Relaxed structures from a DFT study of these cases:
- N on Si's site with added H near the interface of Si2N2O on Si(001)
- N on Si's site near the interface of Si2N2O on Si(001)

They can include metastable forms and reference structures, such as a clean host or a free molecule. Learned potentials proposed many of the starting structures, and made any amorphous part.

A periodic cell (H9N51O25Si160, charge -2), relaxed in r2SCAN:
245
Lattice="11.5491 0 0 0 11.5491 0 -0.0578 0.2343 28.0609" pbc="T T T"
O 7.361 7.473 0.108
N 11.331 0.234 0.168
N 3.507 3.332 0.356
Si 9.498 3.909 0.722
Si 6.539 11.486 0.674
Si 1.388 0.334 0.891
Si 5.106 3.697 0.921
Si 5.895 7.628 0.869
Si 1.372 7.768 0.913
Si 9.704 0.099 0.983
Si 10.486 7.805 0.986
Si 2.082 4.021 1.14
Si 1.908 9.811 2.032
Si 5.823 1.81 2.104
Si 9.632 5.866 2.07
Si 5.966 9.645 2.093
Si 9.533 2.061 2.249
Si 5.591 5.705 2.183
Si 9.764 9.674 2.24
Si 1.681 2.084 2.411
Si 1.934 5.977 2.361
Si 7.654 5.808 3.434
Si 3.906 9.758 3.374
Si 3.817 1.916 3.485
Si 7.634 1.988 3.589
Si 11.484 5.765 3.584
Si 7.795 9.619 3.557
Si 0.1 9.749 3.603
Si 11.368 2.038 3.739
Si 3.836 5.924 3.689
Si 3.84 0.042 4.883
Si 3.844 3.879 4.87
Si 7.684 3.938 4.891
Si 7.695 7.701 4.888
Si -0.004 7.76 4.887
Si 3.878 7.894 4.907
Si 7.71 11.578 4.904
Si 11.522 0.071 5.006
Si 11.487 3.945 5.042
Si 5.759 3.936 6.246
Si 1.926 7.781 6.249
Si 1.935 0.067 6.291
Si 5.773 0.057 6.252
Si 1.937 3.892 6.268
Si 9.555 3.938 6.331
Si 9.62 7.743 6.261
Si 5.791 7.799 6.277
Si 9.589 11.59 6.329
Si 1.937 1.992 7.648
Si 5.777 2.007 7.604
Si 1.945 5.834 7.598
Si 5.757 5.849 7.624
Si 1.903 9.684 7.638
Si 5.785 9.71 7.647
Si 9.598 1.995 7.656
Si 9.605 5.854 7.669
Si 9.593 9.652 7.657
Si -0.007 1.998 8.991
Si 3.865 2.02 8.987
Si 7.679 2.004 9.005
Si 0.018 5.806 8.975
Si 3.837 5.832 8.982
Si 7.678 5.842 9.012
Si -0.016 9.676 9.004
Si 3.844 9.691 8.981
Si 7.688 9.695 9.033
Si 3.856 0.085 10.314
Si 0.023 7.722 10.331
Si 3.838 7.753 10.329
Si -0.011 11.627 10.343
Si 7.71 0.092 10.369
Si 0.007 3.905 10.387
Si 3.836 3.936 10.374
Si 7.7 3.914 10.391
Si 7.652 7.755 10.372
Si 9.628 7.721 11.647
Si 9.636 0.114 11.73
Si 1.931 0.159 11.661
Si 5.764 3.911 11.727
Si 5.72 7.705 11.731
Si 1.939 7.765 11.711
Si 5.771 11.628 11.681
Si 1.916 3.934 11.77
Si 9.634 3.874 11.767
Si 1.928 9.771 12.942
Si 5.473 1.983 13.042
Si 5.708 9.68 12.974
Si 9.639 9.659 12.952
Si 2.246 2.009 13.119
Si 5.722 5.788 13.138
Si 9.594 5.842 13.065
Si 1.964 5.87 13.121
Si 9.684 1.976 13.218
N 3.87 1.947 13.475
Si 7.675 9.537 14.209
Si 3.79 9.731 14.344
Si 0.024 9.833 14.279
Si -0.026 5.97 14.389
Si 7.595 1.937 14.475
Si 7.68 5.744 14.458
Si 3.847 5.741 14.591
Si 0.18 2.056 14.655
Si 7.643 11.374 15.59
H 3.939 1.204 15.717
Si 7.614 7.719 15.719
Si 3.782 7.804 15.7
Si 0.002 7.992 15.655
Si 7.774 3.858 15.901
Si 0.08 4.182 15.869
Si 11.477 11.521 15.927
Si 3.72 3.938 16.121
Si 3.844 11.313 16.056
Si 9.573 8.219 16.896
Si 5.902 10.606 16.953
Si 1.862 7.869 17.102
Si 5.666 8.133 17.053
Si 9.379 11.127 17.141
Si 5.809 3.713 17.211
Si 9.747 4.404 17.274
Si 1.829 11.077 17.284
Si 1.887 4.69 17.355
O 9.299 1.001 18.008
N 1.866 9.429 18.021
N 9.113 9.594 18.047
N 1.673 6.352 18.075
N 6.074 2.192 18.264
H 10.065 3.361 18.277
O 1.499 3.554 18.537
Si 9.771 6.574 18.451
O 5.327 7.266 18.451
N 1.922 0.665 18.62
N 6.32 4.695 18.646
Si 6.155 0.499 18.72
N 8.261 7.161 19.083
Si 1.732 2.225 19.408
Si 5.508 5.971 19.426
Si 8.852 1.456 19.482
Si 6.64 3.258 19.49
Si 8.3 8.853 19.465
N 4.854 11.222 19.62
Si 3.31 0.353 19.712
Si 1.1 6.573 19.701
N 11 7.046 19.674
Si 1.639 9.458 19.712
N 7.502 0.476 19.882
H 7.912 6.676 19.904
N 3.368 2.057 19.98
N 8.241 3.01 19.971
N 4.112 5.146 20.024
O 6.818 9.383 19.952
O 0.066 9.672 20.077
N 2.091 7.923 20.383
O 10.119 1.17 20.459
N 2.518 10.637 20.621
Si 4.121 3.42 20.665
Si 10.83 8.402 20.733
Si 5.508 10.016 20.744
O 5.712 3.116 20.848
N 1.332 5.331 20.811
O 6.273 6.48 20.845
N 0.807 2.493 20.95
N 9.212 8.79 20.952
Si 2.995 5.479 21.255
N 4.723 8.598 21.451
Si 7.493 0.34 21.59
Si 10.845 2.077 21.592
Si 8.425 3.266 21.676
O 10.036 3.5 21.802
Si 1.339 3.908 21.783
Si 3.071 8.135 21.825
N 3.056 3.881 21.887
N 6.029 11.133 21.997
H 7.685 4.436 22.127
Si 5.907 7.459 22.108
O -0.035 8.197 22.203
Si 2.42 10.782 22.288
N 8.711 10.982 22.349
N 8.031 1.775 22.5
N 3.051 6.586 22.538
Si 8.675 9.298 22.485
N 7.162 8.482 22.767
O 3.608 11.727 22.753
O 1.071 11.419 22.862
N 2.59 9.265 23.008
Si 5.136 0.32 23.221
N 10.749 1.429 23.221
Si 9.133 0.723 23.41
N 5.175 2.031 23.395
H 6.046 2.542 23.375
N 0.806 4.261 23.448
N 5.381 6.39 23.475
H 6.764 8.842 23.635
Si 11.094 8.079 23.758
Si 0.807 1.091 23.891
O 7.949 6.065 23.87
N 9.726 9.126 23.927
N 2.201 2.122 23.968
Si 3.776 5.975 23.997
N 10.533 6.5 23.951
Si 3.876 2.608 24.297
Si 11.319 5.103 24.432
N 3.499 4.315 24.453
Si 6.527 5.971 24.613
Si 1.893 3.675 24.669
Si 2.19 9.368 24.656
Si 9.21 5.942 24.828
N 5.409 11.351 24.822
N 0.874 8.222 24.862
N 8.518 11.57 24.912
N 9.871 4.353 25.022
H 1.772 10.698 24.98
H 5.2 10.41 25.129
O 6.555 4.469 25.227
Si 9.202 10.039 25.286
N 3.209 6.784 25.42
O 0.563 0.726 25.458
O 3.457 9.3 25.748
O 6.437 7.11 25.784
N 0.661 5.543 25.89
Si 1.511 6.987 25.884
N 4.127 2.075 25.969
Si 5.415 0.973 26.069
N 6.86 1.955 26.148
O 8.077 9.194 26.123
O 8.918 6.684 26.248
N 9.788 1.74 26.33
N 1.632 3.245 26.338
O 10.412 10.494 26.287
Si 8.253 0.981 26.371
Si 9.76 3.434 26.449
Si 10.975 0.482 26.546
Si 6.875 3.622 26.598
Si 7.703 7.705 26.61
Si 3.553 7.945 26.655
Si 2.943 2.435 27.143
Si 0.797 4.422 27.263
N 8.368 3.884 27.367
N 1.994 7.675 27.398
O 5.444 11.657 27.46
O 5.781 4.239 27.575
H 10.037 8.179 27.631
N 10.789 3.978 27.698
O 4.722 8.025 27.733
O 2.409 1.013 27.783
N 8.14 0.287 28.005

A periodic cell (H9N51O25Si160, charge +1, net moment 1 μB), relaxed in r2SCAN:
245
Lattice="11.5491 0 0 0 11.5491 0 -0.0578 0.2343 28.0609" pbc="T T T"
O 7.335 7.495 0.102
N 11.361 0.226 0.17
N 3.539 3.257 0.353
Si 9.525 3.934 0.74
Si 6.56 11.473 0.687
Si 1.423 0.272 0.893
Si 5.123 3.673 0.943
Si 5.866 7.615 0.867
Si 1.367 7.69 0.904
Si 9.736 0.085 1.003
Si 10.487 7.779 1.003
Si 2.12 3.958 1.155
Si 1.916 9.738 2.037
Si 5.85 1.784 2.119
Si 9.636 5.857 2.114
Si 5.971 9.619 2.106
Si 5.594 5.688 2.2
Si 9.569 2.052 2.251
Si 9.778 9.649 2.26
Si 1.712 2.019 2.42
Si 1.944 5.92 2.375
Si 3.913 9.712 3.392
Si 3.844 1.873 3.501
Si 7.655 5.774 3.464
Si 7.666 1.95 3.598
Si 11.496 5.721 3.614
Si 7.806 9.573 3.578
Si 0.112 9.69 3.629
Si 11.396 1.991 3.75
Si 3.842 5.885 3.71
Si 3.861 3.835 4.885
Si 7.694 3.891 4.91
Si 0.003 7.704 4.938
Si 7.712 7.655 4.933
Si 3.888 7.847 4.936
Si 3.853 11.545 4.901
Si 7.729 11.536 4.921
Si 11.537 11.57 5.025
Si 11.503 3.891 5.062
Si 1.955 3.838 6.282
Si 5.77 3.879 6.267
Si 9.567 3.871 6.35
Si 1.942 7.723 6.287
Si 5.799 7.737 6.314
Si 9.63 7.665 6.339
Si 1.949 11.565 6.311
Si 5.787 11.552 6.271
Si 9.604 11.535 6.356
Si 5.788 1.951 7.628
Si 1.962 5.762 7.629
Si 1.949 1.943 7.665
Si 9.606 1.94 7.692
Si 9.614 5.739 7.746
Si 5.77 5.777 7.662
Si 1.918 9.634 7.665
Si 9.605 9.608 7.703
Si 5.796 9.654 7.672
Si 0.014 1.946 9.016
Si 7.679 1.944 9.043
Si 3.872 1.955 9.008
Si 0.057 5.697 9.032
Si 3.849 5.75 9.022
Si 0.007 9.623 9.042
Si 3.856 9.624 9.013
Si 7.665 5.726 9.088
Si 7.686 9.635 9.072
Si 0.023 7.641 10.33
Si 3.848 7.674 10.349
Si 3.861 11.578 10.34
Si 3.848 3.844 10.428
Si 7.684 7.676 10.388
Si 0.013 11.591 10.372
Si 7.692 11.591 10.408
Si 0.07 3.794 10.488
Si 7.655 3.792 10.515
Si 5.752 7.605 11.717
Si 1.925 7.658 11.698
Si 9.655 7.658 11.677
Si 1.956 11.624 11.711
Si 5.746 11.567 11.742
Si 9.643 11.607 11.724
Si 9.655 3.836 11.809
Si 5.674 3.735 11.904
Si 2.015 3.759 11.927
Si 9.678 9.617 12.947
Si 1.897 9.653 12.927
Si 5.721 9.575 12.95
Si 1.939 5.793 13.149
Si 9.626 5.799 13.13
Si 9.684 1.921 13.185
Si 5.764 5.72 13.167
Si 5.452 1.773 13.328
Si 2.257 1.781 13.364
N 3.865 1.426 14.216
Si 7.705 9.529 14.157
Si 3.778 9.665 14.263
Si 0.031 9.789 14.32
Si 7.669 1.913 14.524
Si 7.704 5.733 14.521
Si 0.004 5.918 14.491
Si 3.851 5.862 14.531
Si 0.104 1.944 14.679
Si 7.735 11.358 15.546
Si 3.82 11.625 15.518
Si 7.634 7.772 15.694
Si 3.779 7.869 15.718
Si 0.008 7.975 15.725
Si -0.012 4.036 15.85
Si 7.857 3.838 15.961
Si 11.464 11.482 15.993
H 3.023 3.099 16.067
Si 3.812 4.331 16.313
Si 5.823 10.877 16.726
Si 9.558 8.218 16.928
Si 5.693 8.355 16.945
Si 1.893 7.986 17.128
Si 5.898 3.713 17.238
Si 9.368 11.129 17.187
Si 1.925 11.278 17.211
Si 9.806 4.367 17.396
O 9.213 1.039 17.988
N 1.995 9.612 17.987
N 1.71 6.5 18.139
N 9.086 9.592 18.066
N 5.928 2.276 18.349
Si 2.806 5.131 18.271
H 10.112 3.34 18.421
O 5.473 7.494 18.354
Si 9.753 6.588 18.499
N 2.134 0.81 18.597
N 6.234 4.789 18.626
Si 6.099 0.548 18.67
O 2.123 3.661 18.728
N 8.248 7.148 19.156
Si 5.495 6.179 19.31
Si 8.772 1.541 19.457
Si 8.29 8.86 19.485
N 4.848 11.115 19.484
Si 1.967 2.284 19.576
Si 6.495 3.381 19.554
N 3.873 5.66 19.596
Si 1.056 6.703 19.746
N 10.966 7.122 19.692
Si 1.625 9.541 19.681
Si 3.336 0.239 19.755
N 7.434 0.529 19.847
N 8.115 3.08 19.968
H 7.951 6.681 20.007
O 6.821 9.399 19.962
O 0.037 9.75 19.985
O 10.054 1.269 20.424
N 2.016 8.03 20.393
N 3.397 1.767 20.465
N 1.368 5.396 20.74
Si 10.818 8.508 20.729
Si 5.482 10.011 20.69
N 2.499 10.631 20.676
O 6.137 6.495 20.815
N 0.797 2.598 20.907
O 5.63 3.345 20.938
N 9.204 8.882 20.954
Si 3.072 5.519 21.085
N 4.686 8.646 21.432
Si 10.818 2.164 21.546
Si 4.213 2.794 21.482
Si 7.426 0.398 21.558
Si 8.37 3.335 21.667
O 9.985 3.571 21.748
Si 1.339 4.014 21.746
N 3.09 3.976 21.769
Si 3.035 8.174 21.805
N 5.917 11.222 21.907
H 7.66 4.513 22.142
Si 5.851 7.489 22.101
O 11.484 8.29 22.201
Si 2.329 10.763 22.348
N 3.116 6.587 22.417
N 8.602 11.037 22.364
N 7.94 1.838 22.484
Si 8.631 9.347 22.487
N 7.129 8.499 22.745
O 0.993 11.488 22.825
N 2.507 9.235 23.03
O 3.501 11.64 22.997
N 4.871 2.143 23.08
Si 5.056 0.307 23.182
N 10.68 1.505 23.178
H 5.788 2.586 23.223
Si 9.066 0.792 23.397
N 0.776 4.339 23.353
N 5.379 6.407 23.459
H 6.829 8.67 23.706
Si 11.052 8.124 23.754
Si 0.727 1.162 23.864
N 2.08 2.245 23.924
Si 3.766 6.008 23.932
O 7.922 6.104 23.87
N 10.486 6.546 23.933
N 9.688 9.183 23.918
Si 3.696 2.636 24.333
Si 11.253 5.12 24.326
N 3.452 4.357 24.436
Si 6.507 6.007 24.623
Si 1.795 3.858 24.733
Si 2.124 9.36 24.692
H 6.528 11.067 24.707
N 5.622 11.532 24.72
Si 9.177 5.987 24.833
N 0.812 8.199 24.881
H 1.628 10.68 24.93
N 8.501 11.633 24.93
N 9.843 4.392 25.002
O 6.538 4.51 25.247
N 3.205 6.855 25.328
Si 9.195 10.09 25.294
O 0.537 0.766 25.424
N 0.815 5.38 25.711
Si 1.519 6.94 25.822
O 6.42 7.171 25.764
O 3.336 9.356 25.829
N 4.115 2.008 25.893
Si 5.476 1.011 26.081
O 8.059 9.247 26.118
N 6.885 2.019 26.196
O 8.899 6.735 26.244
O 10.411 10.536 26.277
Si 8.282 1.042 26.423
N 9.813 1.792 26.357
N 1.658 3.183 26.361
Si 9.766 3.492 26.448
Si 10.991 0.516 26.555
Si 6.893 3.687 26.63
Si 7.68 7.755 26.611
Si 3.518 7.955 26.647
Si 2.955 2.369 27.147
Si 0.843 4.377 27.274
N 8.389 3.947 27.381
N 1.969 7.551 27.377
O 5.491 11.666 27.438
O 5.78 4.272 27.598
N 10.802 4.07 27.674
O 4.681 7.999 27.733
H 10.028 8.154 27.65
O 2.449 0.937 27.773
N 8.166 0.298 28.022

A periodic cell (H9N51O25Si160, charge +2), relaxed in r2SCAN:
245
Lattice="11.5491 0 0 0 11.5491 0 -0.0578 0.2343 28.0609" pbc="T T T"
O 7.335 7.495 0.102
N 11.36 0.227 0.173
N 3.538 3.257 0.357
Si 9.524 3.936 0.739
Si 6.562 11.474 0.687
Si 1.422 0.272 0.894
Si 5.123 3.673 0.944
Si 5.868 7.615 0.867
Si 1.367 7.69 0.905
Si 9.736 0.086 1.003
Si 10.487 7.78 1.003
Si 2.119 3.958 1.158
Si 1.917 9.738 2.037
Si 5.851 1.785 2.12
Si 9.637 5.858 2.113
Si 5.973 9.619 2.107
Si 5.596 5.688 2.199
Si 9.569 2.053 2.251
Si 9.779 9.649 2.259
Si 1.714 2.018 2.422
Si 1.946 5.921 2.377
Si 3.915 9.711 3.39
Si 3.847 1.87 3.502
Si 7.656 5.775 3.463
Si 7.668 1.95 3.598
Si 11.497 5.721 3.612
Si 7.808 9.572 3.577
Si 0.114 9.689 3.628
Si 11.396 1.99 3.749
Si 3.846 5.884 3.709
Si 3.864 3.833 4.883
Si 7.697 3.892 4.908
Si 0.005 7.703 4.936
Si 7.715 7.655 4.931
Si 3.891 7.848 4.935
Si 3.857 11.542 4.901
Si 7.731 11.535 4.919
Si -0.011 11.57 5.022
Si 11.505 3.891 5.059
Si 1.957 3.836 6.278
Si 5.774 3.878 6.265
Si 9.569 3.87 6.346
Si 1.945 7.722 6.284
Si 5.803 7.737 6.313
Si 9.632 7.665 6.336
Si 5.793 11.549 6.271
Si 1.952 11.563 6.308
Si 9.607 11.534 6.353
Si 5.79 1.949 7.625
Si 1.965 5.76 7.623
Si 1.952 1.941 7.659
Si 9.608 1.94 7.686
Si 9.616 5.738 7.742
Si 5.772 5.776 7.658
Si 1.922 9.632 7.66
Si 9.61 9.608 7.701
Si 5.803 9.652 7.677
Si 0.016 1.944 9.008
Si 7.683 1.941 9.038
Si 3.874 1.953 9.003
Si 0.06 5.696 9.025
Si 3.851 5.749 9.017
Si 0.012 9.622 9.037
Si 3.858 9.623 9.009
Si 7.668 5.725 9.082
Si 7.698 9.632 9.077
Si 0.032 7.638 10.324
Si 3.853 7.672 10.343
Si 3.864 11.578 10.336
Si 3.853 3.842 10.419
Si 7.689 7.667 10.391
Si 0.019 11.591 10.364
Si 7.693 11.595 10.41
Si 0.075 3.792 10.476
Si 7.648 3.791 10.505
Si 5.755 7.607 11.713
Si 1.93 7.66 11.693
Si 9.671 7.66 11.678
Si 1.958 11.617 11.706
Si 5.745 11.564 11.741
Si 9.652 11.596 11.716
Si 9.657 3.83 11.792
Si 5.674 3.733 11.903
Si 2.016 3.754 11.915
Si 5.72 9.574 12.949
Si 1.901 9.652 12.927
Si 9.677 9.616 12.951
Si 1.961 5.786 13.131
Si 9.602 5.781 13.119
Si 9.654 1.924 13.169
Si 5.759 5.723 13.156
Si 2.27 1.782 13.347
Si 5.442 1.771 13.322
N 3.859 1.429 14.22
Si 7.702 9.527 14.156
Si 3.78 9.668 14.263
Si 0.033 9.793 14.315
Si 7.655 1.899 14.517
Si 7.692 5.741 14.52
Si 3.857 5.873 14.534
Si 0.025 5.965 14.474
Si 0.11 1.904 14.664
Si 3.819 11.623 15.522
Si 7.73 11.351 15.551
Si 11.296 4.035 15.694
Si 7.626 7.775 15.699
Si 3.778 7.877 15.72
Si 0.003 7.997 15.743
Si 7.828 3.831 15.931
Si 11.458 11.468 16.009
H 2.968 3.138 16.05
Si 3.802 4.342 16.31
Si 5.818 10.878 16.733
Si 9.546 8.221 16.933
Si 5.688 8.357 16.952
Si 1.898 7.987 17.137
Si 9.358 11.13 17.196
Si 1.93 11.279 17.218
Si 5.881 3.702 17.254
Si 9.77 4.378 17.427
O 9.206 1.041 17.989
N 1.992 9.612 17.988
N 1.704 6.496 18.136
N 9.079 9.591 18.068
Si 2.806 5.133 18.284
N 5.924 2.273 18.352
H 10.159 3.296 18.359
O 5.47 7.49 18.354
Si 9.752 6.606 18.519
N 2.133 0.812 18.596
N 6.229 4.785 18.624
Si 6.095 0.544 18.68
O 2.109 3.659 18.706
N 8.243 7.151 19.161
Si 5.494 6.178 19.316
Si 8.77 1.535 19.466
Si 8.284 8.864 19.497
N 4.843 11.113 19.488
Si 1.966 2.287 19.577
Si 6.498 3.379 19.56
N 3.873 5.658 19.599
N 10.964 7.12 19.7
Si 1.621 9.542 19.686
Si 3.333 0.241 19.761
Si 1.057 6.704 19.753
N 7.43 0.53 19.851
N 8.123 3.084 19.958
H 7.944 6.686 20.014
O 6.815 9.402 19.96
O 0.031 9.745 19.977
O 10.059 1.267 20.42
N 2.015 8.03 20.392
N 3.4 1.774 20.458
N 1.371 5.391 20.735
Si 10.815 8.511 20.739
Si 5.479 10.011 20.699
N 2.491 10.634 20.678
O 6.139 6.495 20.815
N 0.797 2.599 20.903
O 5.633 3.342 20.939
N 9.201 8.883 20.958
Si 3.072 5.519 21.092
N 4.684 8.643 21.432
Si 10.821 2.161 21.547
Si 4.215 2.792 21.489
Si 7.424 0.398 21.566
Si 8.375 3.337 21.667
O 9.989 3.571 21.74
Si 1.34 4.011 21.751
N 3.091 3.975 21.768
Si 3.034 8.174 21.811
N 5.914 11.224 21.91
H 7.664 4.518 22.134
Si 5.85 7.488 22.107
O 11.486 8.295 22.204
N 3.114 6.586 22.419
Si 2.325 10.764 22.353
N 8.603 11.039 22.365
N 7.942 1.841 22.48
Si 8.629 9.349 22.496
N 7.126 8.503 22.746
O 0.989 11.49 22.826
N 2.507 9.236 23.032
O 3.499 11.645 22.989
N 4.871 2.144 23.084
Si 5.053 0.308 23.188
N 10.68 1.507 23.179
H 5.787 2.587 23.229
Si 9.067 0.794 23.401
N 0.775 4.341 23.353
N 5.378 6.406 23.459
H 6.827 8.671 23.708
Si 11.051 8.126 23.76
Si 0.727 1.164 23.869
N 2.078 2.248 23.923
Si 3.765 6.009 23.937
O 7.92 6.104 23.867
N 10.485 6.548 23.931
N 9.687 9.185 23.92
Si 3.694 2.638 24.339
Si 11.252 5.122 24.326
N 3.451 4.358 24.435
Si 6.507 6.007 24.625
Si 1.793 3.862 24.737
Si 2.124 9.362 24.698
H 6.521 11.06 24.715
N 5.618 11.53 24.724
Si 9.176 5.988 24.832
N 0.811 8.201 24.884
H 1.629 10.684 24.927
N 8.5 11.635 24.93
N 9.842 4.393 25
O 6.536 4.509 25.246
N 3.204 6.858 25.329
Si 9.193 10.092 25.298
O 0.537 0.767 25.427
N 0.816 5.38 25.708
Si 1.518 6.941 25.824
O 6.419 7.173 25.764
O 3.334 9.358 25.833
N 4.114 2.009 25.896
Si 5.474 1.011 26.085
O 8.056 9.249 26.118
N 6.884 2.019 26.196
O 8.898 6.737 26.242
O 10.41 10.539 26.279
Si 8.281 1.044 26.424
N 9.812 1.794 26.357
N 1.658 3.184 26.363
Si 9.764 3.493 26.448
Si 10.99 0.518 26.558
Si 6.891 3.687 26.63
Si 7.679 7.756 26.61
Si 3.518 7.957 26.651
Si 2.954 2.369 27.151
Si 0.842 4.377 27.276
N 8.387 3.948 27.381
N 1.968 7.55 27.379
O 5.49 11.667 27.442
O 5.778 4.271 27.598
N 10.801 4.073 27.674
O 4.681 7.999 27.736
H 10.028 8.155 27.65
O 2.448 0.937 27.775
N 8.167 0.3 28.023

A periodic cell (H9N51O25Si160, charge +2), relaxed in HSE06:
245
Lattice="11.5491 0 0 0 11.5491 0 -0.0578 0.2343 28.0609" pbc="T T T"
O 7.322 7.502 0.092
N 11.361 0.223 0.168
N 3.545 3.252 0.364
Si 9.54 3.931 0.748
Si 6.569 11.486 0.689
Si 1.421 0.272 0.892
Si 5.86 7.617 0.862
Si 1.364 7.685 0.907
Si 9.741 0.088 0.998
Si 5.124 3.667 0.963
Si 10.486 7.775 1.022
Si 2.127 3.954 1.159
Si 1.911 9.736 2.039
Si 5.855 1.781 2.137
Si 9.642 5.851 2.127
Si 5.972 9.623 2.102
Si 5.595 5.691 2.206
Si 9.576 2.049 2.256
Si 9.779 9.653 2.263
Si 1.716 2.016 2.422
Si 1.947 5.919 2.379
Si 3.912 9.712 3.388
Si 3.846 1.866 3.506
Si 7.656 5.772 3.469
Si 7.675 1.95 3.606
Si 11.501 5.718 3.618
Si 7.806 9.572 3.576
Si 0.112 9.688 3.631
Si 3.845 5.886 3.714
Si 11.401 1.988 3.754
Si 3.864 3.832 4.883
Si 7.698 3.892 4.914
Si 0.004 7.702 4.937
Si 7.715 7.655 4.933
Si 3.889 7.851 4.935
Si 3.855 11.539 4.905
Si 7.732 11.533 4.922
Si -0.01 11.568 5.026
Si 11.507 3.889 5.065
Si 1.959 3.835 6.281
Si 5.772 3.876 6.267
Si 1.943 7.722 6.285
Si 5.801 7.736 6.312
Si 9.631 7.665 6.338
Si 5.792 11.547 6.271
Si 1.951 11.561 6.311
Si 9.57 3.87 6.35
Si 9.607 11.532 6.356
Si 5.788 1.947 7.625
Si 1.964 5.76 7.624
Si 1.952 1.94 7.661
Si 9.606 1.938 7.688
Si 9.614 5.738 7.745
Si 5.77 5.776 7.657
Si 1.919 9.63 7.663
Si 5.801 9.65 7.676
Si 9.609 9.606 7.703
Si 0.015 1.943 9.008
Si 7.679 1.94 9.038
Si 3.873 1.951 9.003
Si 0.059 5.694 9.026
Si 3.849 5.748 9.016
Si 0.01 9.62 9.04
Si 3.857 9.622 9.007
Si 7.664 5.724 9.084
Si 7.695 9.63 9.077
Si 0.031 7.635 10.325
Si 3.852 7.673 10.34
Si 3.862 11.575 10.333
Si 3.85 3.841 10.418
Si 7.688 7.667 10.392
Si 0.017 11.591 10.365
Si 7.688 11.593 10.409
Si 0.073 3.79 10.478
Si 7.643 3.789 10.507
Si 5.751 7.609 11.71
Si 1.93 7.657 11.691
Si 9.669 7.659 11.678
Si 1.958 11.614 11.705
Si 5.74 11.563 11.739
Si 9.647 11.593 11.713
Si 9.652 3.827 11.79
Si 2.015 3.75 11.914
Si 5.667 3.731 11.903
Si 1.901 9.648 12.924
Si 5.716 9.574 12.949
Si 9.677 9.614 12.951
Si 1.965 5.783 13.129
Si 9.599 5.777 13.119
Si 9.647 1.919 13.165
Si 5.753 5.725 13.152
Si 2.273 1.776 13.346
Si 5.434 1.766 13.323
N 3.855 1.43 14.226
Si 7.7 9.532 14.151
Si 3.777 9.669 14.262
Si 0.034 9.795 14.312
Si 7.646 1.898 14.512
Si 7.684 5.748 14.512
Si 3.857 5.879 14.537
Si 0.028 5.98 14.464
Si 0.102 1.89 14.65
Si 3.813 11.622 15.518
Si 7.726 11.352 15.55
Si 11.239 4.037 15.652
Si 7.623 7.782 15.691
Si 3.772 7.881 15.721
Si 0.001 8.004 15.747
Si 7.81 3.839 15.919
H 2.959 3.154 16.039
Si 11.457 11.463 16.011
Si 3.8 4.35 16.316
Si 5.813 10.873 16.732
Si 9.538 8.228 16.931
Si 5.687 8.356 16.945
Si 1.895 7.989 17.143
Si 9.354 11.128 17.193
Si 1.93 11.276 17.226
Si 5.876 3.699 17.257
Si 9.738 4.391 17.41
O 9.208 1.031 17.994
N 1.99 9.612 17.993
N 1.702 6.497 18.138
N 9.079 9.592 18.063
N 5.93 2.27 18.347
H 10.138 3.295 18.319
Si 2.803 5.135 18.291
O 5.48 7.476 18.339
Si 9.751 6.616 18.514
N 2.134 0.808 18.604
N 6.224 4.776 18.628
Si 6.094 0.543 18.681
O 2.112 3.654 18.704
N 8.245 7.158 19.158
Si 5.494 6.175 19.311
Si 8.769 1.53 19.467
Si 8.287 8.869 19.492
N 4.846 11.116 19.49
Si 1.968 2.288 19.583
Si 6.498 3.368 19.559
N 3.872 5.662 19.596
N 10.964 7.115 19.695
Si 1.624 9.539 19.691
Si 3.333 0.237 19.764
Si 1.058 6.702 19.753
N 7.427 0.531 19.851
N 8.126 3.08 19.952
H 7.936 6.694 20.005
O 6.819 9.41 19.956
O 0.037 9.738 19.986
O 10.058 1.269 20.418
N 2.016 8.026 20.393
N 3.396 1.77 20.462
N 1.376 5.388 20.733
Si 10.817 8.504 20.737
Si 5.485 10.015 20.701
N 2.503 10.624 20.684
O 6.136 6.496 20.809
N 0.797 2.601 20.903
O 5.634 3.326 20.937
N 9.204 8.886 20.952
Si 3.073 5.521 21.088
N 4.689 8.646 21.431
Si 10.821 2.159 21.546
Si 4.213 2.789 21.489
Si 7.425 0.397 21.564
Si 8.378 3.327 21.66
O 9.989 3.565 21.736
Si 1.343 4.01 21.755
N 3.092 3.976 21.764
Si 3.04 8.176 21.805
N 5.915 11.228 21.912
H 7.666 4.507 22.129
Si 5.848 7.486 22.102
O 11.474 8.277 22.204
N 3.129 6.588 22.411
Si 2.334 10.76 22.36
N 8.599 11.035 22.366
N 7.95 1.834 22.473
Si 8.629 9.345 22.49
N 7.128 8.497 22.738
O 1.004 11.498 22.823
N 2.505 9.229 23.029
O 3.507 11.633 23.008
N 4.865 2.145 23.081
Si 5.057 0.313 23.192
N 10.684 1.5 23.171
H 5.781 2.587 23.222
Si 9.073 0.791 23.395
N 0.775 4.345 23.355
N 5.38 6.408 23.46
H 6.823 8.674 23.694
Si 11.045 8.12 23.76
Si 0.731 1.167 23.865
N 2.077 2.257 23.922
Si 3.767 6.011 23.933
O 7.922 6.09 23.87
N 10.482 6.546 23.949
N 9.686 9.185 23.915
Si 3.692 2.64 24.338
Si 11.252 5.122 24.335
N 3.451 4.361 24.428
Si 6.511 6.019 24.63
Si 1.796 3.869 24.737
Si 2.119 9.35 24.694
H 6.565 11.125 24.699
N 5.641 11.552 24.723
Si 9.172 5.982 24.842
N 0.807 8.193 24.88
H 1.615 10.672 24.914
N 8.507 11.642 24.929
N 9.848 4.395 25.013
O 6.54 4.537 25.281
N 3.198 6.861 25.324
Si 9.197 10.098 25.292
O 0.539 0.765 25.42
N 0.825 5.371 25.709
O 6.423 7.204 25.744
Si 1.516 6.937 25.821
O 3.321 9.353 25.834
N 4.119 2.016 25.894
Si 5.486 1.028 26.085
O 8.072 9.254 26.121
N 6.897 2.031 26.197
O 8.885 6.735 26.245
O 10.413 10.544 26.27
Si 8.29 1.05 26.426
N 9.821 1.796 26.356
N 1.671 3.187 26.36
Si 9.775 3.493 26.457
Si 10.994 0.519 26.553
Si 6.906 3.695 26.647
Si 7.678 7.767 26.606
Si 3.507 7.955 26.65
Si 2.961 2.371 27.153
Si 0.852 4.372 27.276
N 8.404 3.945 27.395
N 1.96 7.545 27.377
O 5.5 11.691 27.444
O 5.8 4.257 27.631
N 10.814 4.068 27.68
O 4.669 7.986 27.736
H 10.02 8.134 27.671
O 2.447 0.944 27.778
N 8.172 0.308 28.024
